Q: What does LDA on PBEsol geometries give for randomly located boron interstitial defects (B_i) in Co in P63/mmc, #194 (c = 3.1/100 per lattice site, FM starting guess)?
A: The mean absolute value of the on-site magnetic moments mi is 1.43 Bohr magnetons and the maximum absolute atomic magnetic moment is 1.58 Bohr magnetons.

Q: What does GGA-PBEsol give for chemical (antisite) disorder in CoSi in P213, #198 (chemical long-range order 0.75 (1 ordered, 0 random), spin-polarized from a ferromagnetic start)?
A: The mean absolute value of the on-site magnetic moments mi is 0.08 Bohr magnetons and the maximum absolute atomic magnetic moment is 1.39 Bohr magnetons.

Task: estimate the GGA-PBEsol result for randomly placed interstitial O atoms in CoAl in Pm-3m (2.8 per 100 lattice sites, begun with parallel moments) (remark: the interstitials may not be on their most stable site).
Answer: mean absolute value of the on-site magnetic moments mi 0.00 Bohr magnetons and maximum absolute atomic magnetic moment 0.15 Bohr magnetons